{"compound": "Rb3KNp2Te6", "space_group": "C2/m", "method": "r2SCAN+rVV10", "sizes of spin moments (with spin-orbit coupling, Np) [μB]": 3.08}
{"compound": "NaIn2NpBr6", "space_group": "R3", "method": "r2SCAN+U", "nearest neighbours (Np–Br) [Å]": 2.89, "nearest neighbours (Na–Br) [Å]": 2.93, "nearest neighbours (In–Br) [Å]": 3.26}
{"compound": "Eu6Mg7H26", "space_group": "C2/m", "method": "r2SCAN", "other spins edge below the valence band top [eV]": 2.64, "other spins edge above the conduction band bottom [eV]": 0.49}
{"compound": "Cu2MgV2O8", "space_group": "P21/c", "method": "r2SCAN", "energy above hull [meV/atom]": 2, "cohesive energy [eV/atom]": 5.29, "density [g/cm³]": 4.12}
{"compound": "Tl4SBrF", "space_group": "P21/m", "method": "r2SCAN+rVV10", "mean Bader basin volume (Tl) [Å³]": 29.2, "mean Bader basin volume (S) [Å³]": 28.5, "mean Bader basin volume (Br) [Å³]": 36.2, "mean Bader basin volume (F) [Å³]": 14.4}
{"compound": "HfZrCo", "space_group": "Ima2", "method": "r2SCAN", "log moment slope with log volume": 5.27, "hydrostatic bulk modulus [GPa]": 119}
{"compound": "RbLi2SbS4", "space_group": "I-42m", "method": "HSE06", "theoretical band gap [eV]": 3.29}
{"compound": "Sr2MgAu3Sb4", "space_group": "P-4m2", "method": "r2SCAN+rVV10", "resistivity times mean free path along worst axis [×10⁻¹⁶ Ω m²]": 382}
{"compound": "K2NaAg3(CN)6", "space_group": "P-31m", "method": "r2SCAN", "nearest neighbours (C–N) [Å]": 1.16, "nearest neighbours (Ag–C) [Å]": 2.04, "nearest neighbours (Na–N) [Å]": 2.50, "nearest neighbours (K–N) [Å]": 2.85}
{"compound": "vacancy-ordered double perovskite Rb2HfCl6", "space_group": "Fm-3m", "method": "r2SCAN+rVV10", "mean electron mass [electron masses]": 2.00}
{"compound": "AgW2O2F9", "space_group": "P2/c", "method": "r2SCAN+rVV10", "elastic constant (C46) [GPa]": -1.5}
{"compound": "Rh2IrZn5", "space_group": "I4/mmm", "method": "r2SCAN", "interband ε2 (3 eV)": 9.0, "interband ε2 (5 eV)": 11}
{"compound": "La6Si2SbTe3", "space_group": "C2/m", "method": "r2SCAN+rVV10", "nearest neighbours (La–Si) [Å]": 3.04, "nearest neighbours (La–Sb) [Å]": 3.19, "nearest neighbours (La–Te) [Å]": 3.24}
{"compound": "Ag6ZnGa", "space_group": "P-1", "method": "r2SCAN", "mean Bader charge (Ag) [e]": -0.11, "mean Bader charge (Zn) [e]": 0.33, "mean Bader charge (Ga) [e]": 0.31}
{"compound": "Ba3CaPu2O9", "space_group": "P-3m1", "method": "HSE06", "theoretical least direct gap [eV]": 3.04}
{"compound": "Li2Ag4InGa", "space_group": "P4/mmm", "method": "r2SCAN", "colour CIELAB (L*)": 91, "colour CIELAB (a*)": -4, "colour CIELAB (b*)": 43, "colour CIELAB (C*)": 43}
{"compound": "PtCu5Al2", "space_group": "Pbam", "method": "r2SCAN", "colour CIELAB (L*)": 80, "colour CIELAB (a*)": 5, "colour CIELAB (b*)": 8, "colour CIELAB (C*)": 9}
{"compound": "Ti4Au2In5", "space_group": "P2/m", "method": "r2SCAN", "sizes of spin moments (with spin-orbit coupling, Ti) [μB]": 0.78}
{"compound": "Zn7Mo6O24", "space_group": "P-1", "method": "r2SCAN+U", "shear modulus [GPa]": 21.9, "Young's modulus [GPa]": 57.2, "Poisson ratio": 0.30, "density [g/cm³]": 4.61, "hydrostatic bulk modulus [GPa]": 39.0, "universal anisotropy index": 1.9}
{"compound": "MgAu4Zn2Sn", "space_group": "R-3m", "method": "r2SCAN", "plasma frequency [eV]": 7.66, "rms Fermi velocity [×10⁵ m/s]": 11.6, "resistivity times mean free path [×10⁻¹⁶ Ω m²]": 9.98, "lowest plasma frequency [eV]": 7.53, "highest plasma frequency [eV]": 7.90, "resistivity times mean free path along best axis [×10⁻¹⁶ Ω m²]": 9.27}
{"compound": "ScMgPd2Al4", "space_group": "Amm2", "method": "r2SCAN", "states at the Fermi level [per eV per atom]": 0.35}
{"compound": "CaCd(OH)2Cl2", "space_group": "P3m1", "method": "r2SCAN+rVV10", "electron density of states mass [m_e]": 0.48, "effective density of conduction states at 300 K [per cm³]": 8.4e+18, "distance to the next conduction band [eV]": 2.65, "hole mass [m_e]": 3.3, "hole density of states mass [m_e]": 12, "effective density of valence states at 300 K [per cm³]": 1.1e+21}
{"compound": "WMo3B4", "space_group": "Imm2", "method": "r2SCAN", "field gradient Vzz (W) [×10²¹ V/m²]": -3.39, "field gradient's asymmetry (W)": 0.42}
{"compound": "litidionite (KNaCuSi4O10)", "method": "HSE06", "sizes of the largest moments within atomic spheres (Cu) [μB]": 0.78}
{"compound": "FeTiIrO6", "space_group": "P-31c", "method": "r2SCAN+U", "volume [Å³ per atom]": 10.4}
{"compound": "WC-type MoN", "method": "r2SCAN", "plasma frequency [eV]": 7.82, "rms Fermi velocity [×10⁵ m/s]": 6.70, "resistivity times mean free path [×10⁻¹⁶ Ω m²]": 5.47, "lowest plasma frequency [eV]": 7.36, "highest plasma frequency [eV]": 8.67, "resistivity times mean free path along best axis [×10⁻¹⁶ Ω m²]": 4.54}
{"compound": "LaTiP2", "space_group": "R-3m", "method": "r2SCAN", "permittivity at 633 nm (ε1)": 7.3, "permittivity at 633 nm (ε2)": 13}
{"compound": "PuMn2Si2", "space_group": "I4/mmm", "method": "r2SCAN", "mean Bader basin volume (Pu) [Å³]": 20.4, "mean Bader basin volume (Mn) [Å³]": 13.3, "mean Bader basin volume (Si) [Å³]": 18.8}
{"compound": "CaRuPtGe2", "space_group": "I-4m2", "method": "r2SCAN", "energy of formation [eV per atom]": -0.74}
{"compound": "Ca2Pd3Sn4", "space_group": "Cmce", "method": "r2SCAN", "absorption of a small sphere in water (400 to 700 nm) [μm²/μm³]": 25, "absorption of a small sphere in water (700 to 1350 nm) [μm²/μm³]": 4.9}
{"compound": "Sr2Ru2P2N", "space_group": "C2/m", "method": "r2SCAN", "mean interband ε2 from 800 to 2500 nm": 22}
{"compound": "TiVAl2", "space_group": "P4/mmm", "method": "r2SCAN", "volume [Å³ per atom]": 15.4}